{"formula": "Mg2ZnP2", "sg": "P3m1", "xc": "DFT (r2SCAN)", "remark": "without LO-TO splitting", "highest phonon wavenumber at q = 0 (without LO–TO splitting) [cm⁻¹]": 363}
{"formula": "TiNiAgAl", "sg": "F-43m", "case": "at 8 gigapascals", "xc": "DFT-PBEsol", "remark": "without LO-TO splitting", "highest phonon wavenumber at q = 0 (without LO–TO splitting) [cm⁻¹]": 302}
{"formula": "KTlAgTaSe4", "sg": "I222", "case": "lattice fixed to that of KTlInTaSe4", "xc": "DFT (r2SCAN)", "remark": "without LO-TO splitting", "highest phonon wavenumber at q = 0 (without LO–TO splitting) [cm⁻¹]": 258}
{"formula": "Zr3MnO", "sg": "Pm-3m", "case": "uniaxial [110] strain of -3%, laterally clamped", "xc": "DFT (r2SCAN)", "remark": "without LO-TO splitting", "highest phonon wavenumber at q = 0 (without LO–TO splitting) [cm⁻¹]": 562}